With DFT-PBEsol, we obtain for Mn at the Σ7 (0001) twist grain boundary in hcp Ru (one solute atom per 1.33 nm²) (remark: the same calculation in r2SCAN missed its lab check) a segregation energy from a substitutional site in bulk Ru (negative if bound) (most stable site) of -0.08 eV.